First-principles data

Calculations on rhombohedral BaGeO<sub>3</sub> in R-3, No. 148 (+0.5% isotropic strain within the (11-20) plane) with hybrid DFT (HSE06) yield a calculated band-gap energy of 5.05 eV.
Calculations on orthorhombic CsAuZnTe<sub>2</sub> in Cmme, No. 67 with hybrid DFT (HSE06) yield a calculated band-gap energy of 2.20 eV.
With DFT (r2SCAN), we obtain for hexagonal KScO<sub>2</sub> in P6<sub>3</sub>/mmc, No. 194 a calculated band-gap energy of 4.28 eV.
Calculations on orthorhombic PdSb<sub>2</sub> in Pnnm, No. 58 (+2.4% uniaxial deformation along [010], cell otherwise fixed) with hybrid DFT (HSE06) yield a calculated band-gap energy of 0.00 eV. In the lab, unstrained PdSb2 (Pa-3) shows a band gap of 0 eV (a metal, no gap).